Computed values

Task: estimate the HSE06 on r²SCAN+rVV10 geometries result for a free-standing (101) film of 8 cation layers cut from polar orthorhombic (Pca21) HfO2 (polar axis c, with 1 × (O replaced by 2 F) on each face per 36 Å² cell) (remark: this method missed its lab check; it may have no barrier to the lower form; only metastable; the k-mesh can miss a band edge).
Answer: ionisation energy (from the bulk band edge, polarization's positive face) 8.20 eV and ionisation energy (from the bulk band edge, polarization's negative face) 10.67 eV

Task: estimate the one-shot HSE06 on r²SCAN+rVV10 orbitals and geometries result for an antipolar Pbca Hf0.5Zr0.5O2 (100) slab in vacuum (12 cation layers) (indices defined for lattice constants 10.0, 5.2, 5.1 Å, hafnium and zirconium occupying alternate planes, nothing adsorbed) (remark: this method missed its lab check; the k-mesh can miss a band edge).
Answer: ionisation energy (from the bulk band edge, mean of both faces) 8.55 eV

Task: estimate the r²SCAN+rVV10 result for a free-standing (011) film of 8 cation layers cut from polar orthorhombic (Pca21) ZrO2 (polar axis c, with 1 HF taken up on each face per 38 Å² cell) (remark: the same calculation in HSE06 missed its lab check; it may have no barrier to the lower form; sensitive to the arrangement of H; only metastable; the k-mesh can miss a band edge).
Answer: ionisation energy (from the bulk band edge, polarization's positive face) 7.03 eV and ionisation energy (from the bulk band edge, polarization's negative face) 8.83 eV